DFT results

Within TASK, the oxygen interstitial (O_i) in the vicinity of the monolayer WSe2/a-HfO2 interface (0.2 Å into the monolayer WSe2 from interface 1, bonded to 1 Hf + 1 Se at charge 0, bonded to 3 Hf at charge -2) (remark: one site in one model; shallow levels aren't counted; the defect moves or rebonds away from this site; its depth differs with its charge) is found to have a stable charge across the gap of monolayer WSe2 of -2 e.